monoclinic V2Pd8NiRu in C2/m, +2.4% uniaxial strain along [010]; HSE06; density of states within about 0.4 eV of the Fermi level: 0.696 states/eV per atom; energy relative to the unstrained cell: 3.505 meV/atom; uniaxial stress, positive in tension: 3.079 GPa
monoclinic Zr6Al2GaC3 in C2/m; HSE06; density of states within about 0.4 eV of the Fermi level: 0.277 states/eV per atom; highest zone-centre vibration of the computed cell: 603.6 cm⁻¹; energy of mixing from Zr2GaC and Zr2AlC in the R-3m structure: 2.934 meV/atom
VMo3Cu4Al4 in I4mm, at 4 GPa; HSE06; density of states within about 0.4 eV of the Fermi level: 0.319 states/eV per atom
monoclinic SrLaZn2Si2 in C2/m; LDA; density of states within about 0.4 eV of the Fermi level: 0.416 states/eV per atom
Y5Pb2O12 in C2/m; SOGGA; density of states within about 0.4 eV of the Fermi level: 0.750 states/eV per atom
orthorhombic ScPt2Ni in Cmmm; r2SCAN+rVV10; density of states within about 0.4 eV of the Fermi level: 0.504 states/eV per atom; spin polarisation near the Fermi level: -51.66 %; largest spin moment on one atom: 0.576 μB
cubic Mg3Zn5Ge4 in P-43m; PBEsol; density of states within about 0.4 eV of the Fermi level: 0.155 states/eV per atom; highest zone-centre vibration of the computed cell: 268.3 cm⁻¹
monoclinic Zr4V3CrGe4 in C2/m, at 5 GPa; optPBE-vdW; density of states within about 0.4 eV of the Fermi level: 0.538 states/eV per atom